First-principles data

Crystal; Symmetry; Functional; Mean atomic volume [A^3/atom]
Cr8 Cu1 Mn3 Se16; R3m; r²SCAN; 21
Cl6 Pd1 Re1; C2/m; r²SCAN+rVV10; 24
Ba1 Cl2 O3 Te1 Zn1; Pnma; r²SCAN; 21
B3 Co7 Y2; P6/mmm; r²SCAN; 12
Al8 Ir1 Pd2; C2/m; r²SCAN; 16
Cr3 Si5 Ti3; C2/m; r²SCAN; 13
Cu1 Ir1 La2; P4/mmm; r²SCAN; 24
Cu2 Li1 O2; Pnma; r²SCAN+U; 10
Na2Y2HfSe6; C2/m; r²SCAN+rVV10; 26
Ce3 In11 Pt1; P4/mmm; r²SCAN; 25
Cd2 O4 Rh1; Pbam; r²SCAN; 12
Pt2 Sc1 Sn2 V1; Pmn21; r²SCAN; 20
As2 Cs4 O5; Cm; r²SCAN+rVV10; 24
Se2 Si1 Y4; Cmcm; r²SCAN+rVV10; 25
Yb3ScO6; R-3; r²SCAN; 14
BiHfSbO6; P-31c; r²SCAN; 14